First-principles data

compound	symmetry	case	functional	remark	result
isolated Hf atom on substrate-free 1H-WSe$_{2}$ single layer with a through-thickness Se divacancy, one Se atom missing from each face at the same lateral site	-	-	RPBE on r²SCAN+rVV10 geometries	the same calculation in r2SCAN+rVV10 missed its lab check	E$_{b}$ at the lowest-energy site, relative to the free atom (positive = bound) 4.68 eV; energy at the top of the pass-through barrier, relative to the atom far from the sheet -1.40 eV; energy relative to an adatom on the pristine sheet at its deepest site -3.69 eV; energy relative to an adatom on the pristine sheet at the transition state for passing through -0.41 eV
Al (aluminium)	No. 225	Si_Al-N_i pair, supercell with 108 lattice sites	r2SCAN meta-GGA	not checked against measurements	E$_{bind}$ for the most energetically favourable geometry found (positive if bound) 0.068 eV
single Ni atom on freestanding 1T-ZrS$_{2}$ monolayer with two S vacancies at nearest sites on opposite faces	-	-	rev-vdW-DF2 on r²SCAN+rVV10 geometries	the same calculation in r2SCAN+rVV10 missed its lab check; the empty opening is metastable	E$_{b}$ at the lowest-energy site, relative to the free atom (positive = bound) 5.13 eV; energy at the top of the pass-through barrier, relative to the atom far from the sheet -3.83 eV; energy relative to an adatom on the pristine sheet at its deepest site -0.41 eV; energy relative to an adatom on the pristine sheet at the transition state for passing through 0.89 eV
Cu (copper)	No. 225	interstitial-interstitial B–C complex, supercell of 108 sites, d(B–C) = 4.35 Å, no host neighbors in common, CN(B–Cu) = 6, CN(C–Cu) = 6	RPBE on rescaled r²SCAN geometries	not checked against measurements; the lone B has another site of nearly the same energy	binding energy (positive for attraction) 0.046 eV
one Rh atom on free-standing monolayer 1H-WS2 with a vacancy of one W and all its six S neighbours	-	-	r²SCAN+rVV10	this method missed its lab check; the empty opening is metastable	E$_{b}$ at the lowest-energy site, relative to the free atom (positive = bound) 7.01 eV; ΔE at the most stable site vs. bulk Rh -1.22 eV; energy relative to an adatom on the pristine sheet at its deepest site -4.33 eV
one Zn atom on a free-standing h-BN monolayer with a four-atom vacancy (one B atom plus its three nearest neighbors removed)	-	-	HSE06+rVV10 on r²SCAN+rVV10 geometries	the same calculation in r2SCAN+rVV10 missed its lab check	E$_{b}$ at the lowest-energy site, relative to the free atom (positive = bound) 0.19 eV; energy at the top of the pass-through barrier, relative to the atom far from the sheet 1.87 eV; energy relative to an adatom on the pristine sheet at its deepest site -0.05 eV; energy relative to an adatom on the pristine sheet at the transition state for passing through 2.01 eV
one Ag atom on a free-standing pristine HfS$_{2}$ monolayer with the octahedral 1T structure	-	-	rev-vdW-DF2 on r²SCAN+rVV10 geometries	the same calculation in r2SCAN+rVV10 missed its lab check	E$_{b}$ at the lowest-energy site, relative to the free atom (positive = bound) 1.27 eV
single S atom on a pristine freestanding 1H-WS$_{2}$ monolayer	-	-	RPBE-D3(0) on r²SCAN+rVV10 geometries	barely checked against measurements	E$_{b}$ (most stable site, vs. free atom, positive when bound) 1.86 eV